Computed values

DFT-HSE06 predicts that Ag1 Cs1 Rb1 Ta1 Te4 [P1̄, no. 2] has a calculated smallest direct band-gap energy E_g,dir of 1.89 eV and a calculated E_gap with SO coupling of 1.79 eV. Boltzmann equation in PET-MAD, on a structure that the potential relaxed and DFT didn't predicts that Cu2ZnSiSe4 [I-42m] (temperature: 300) has an average lattice thermal conductivity at room temperature from the Boltzmann transport equation with a machine-learned potential of 4.69 W m⁻¹ K⁻¹, a phonon thermal conductivity in the direction of highest conductivity at room temperature from Boltzmann transport calculations with an ML potential of 4.78 W m⁻¹ K⁻¹, a κ_L along the lowest-κ direction at room temperature (MLIP, BTE) of 4.52 W m⁻¹ K⁻¹, a ratio of κ_L along the most conductive direction to that along the least conductive at room temperature (Boltzmann transport, ML interatomic potential) of 1.06, an average isotopically pure lattice thermal conductivity at room temperature (BTE, machine-learning potential) of 4.75 W m⁻¹ K⁻¹ and a relative coherence contribution to the lattice thermal conductivity at room temperature (BTE, machine-learned potential) of 2.47 %. phonons alone in r2SCAN, at 300 K predicts that CuAl4 [I4/m] (spin-orbit: if heavy) has a phonon-limited electrical resistivity at room temperature of 4.58 μΩ-cm and a r2SCAN electron mean free path at room temperature, including any spin-orbit correction of 15.9 nm. isotropic Eliashberg theory in r2SCAN gives Er1 Pt9 Ti2 [P4/mmm, no. 123] a superconducting critical temperature T_c (isotropic Migdal–Eliashberg, r2SCAN) of 0.0 K. DFT-r2SCAN predicts that the (012) Ac1 Ga1 N2 surface [P2₁2₁2₁, no. 19] has an E_surf of 1.13 J/m2. r2SCAN+rVV10 predicts that the (201) As1 Cs2 Te3 Tl1 surface [P2₁3, no. 198] has an E_surf of 0.28 J/m2. vdW-DF-cx gives Lu1 Na2 S2 [P3̄m1, no. 164] a magnetization M of 0.00 μ_B/atom. DFT-HSE06 gives Cd1 Cs2 Hg2 S1 Se3 [C2/m, no. 12] a calculated smallest direct band-gap energy E_g,dir of 2.34 eV and a calculated E_gap with SO coupling of 2.29 eV. r2SCAN+rVV10 predicts that As1 Bi1 Cs2 In1 Rb1 [Ima2, no. 46] has a shear modulus μ of 7 GPa and an E of 17 GPa. r2SCAN+U gives ZnCoAlO4 [P4122] an atomic volume of 9.4 Å^3/atom. r2SCAN+rVV10 predicts that Al2 Li1 Sc1 [P4/mmm, no. 123] has an incompressibility of 67 GPa. Boltzmann equation in PET-MAD, on a structure that the potential relaxed and DFT didn't gives CdZnW2N4 [P-3m1] (temperature: 300) an average lattice thermal conductivity at room temperature from the Boltzmann transport equation with a machine-learned potential of 24.72 W m⁻¹ K⁻¹, a phonon thermal conductivity in the direction of highest conductivity at room temperature from Boltzmann transport calculations with an ML potential of 35.61 W m⁻¹ K⁻¹, a κ_L along the lowest-κ direction at room temperature (MLIP, BTE) of 2.95 W m⁻¹ K⁻¹, a ratio of κ_L along the most conductive direction to that along the least conductive at room temperature (Boltzmann transport, ML interatomic potential) of 12.09, an average isotopically pure lattice thermal conductivity at room temperature (BTE, machine-learning potential) of 27.42 W m⁻¹ K⁻¹ and an average phonon linewidth as a percentage of frequency at room temperature from a BTE calculation with a machine learning potential (MLP) of 0.81 %. When MnMoO4 (C2/m) is measured, the formation enthalpy is -290.7 kcal/mol (298 K). r2SCAN+U gives MnMoO4 [I41/a] an E_f of -2.03 eV atom⁻¹. strained cells' levels (r2SCAN, without spin-orbit coupling) gives Ba1 S8 Sn7 [Cm, no. 8] (temperature: 600, bands: hse06, carriers: holes, doping: 19) a valence-band deformation potential of 3.0 eV. DFT-HSE06 gives Al3 Ga1 N4 [I4̄2m, no. 121] an E_f of -1.25 eV atom⁻¹. DFT-r2SCAN predicts that Sc2 Se1 Te1 [R3m, no. 160] has a luminous transmittance in daylight (10 nm film) of 53 %, a LSPR quality factor −ε′/ε″ (λ = 633 nm) of 0.05, a reflectance at 633 nm of 38 %, a reflectance difference between polarizations at 633 nm of 17 points and a red-green coordinate a* minus yellow-blue coordinate b* of 3.0.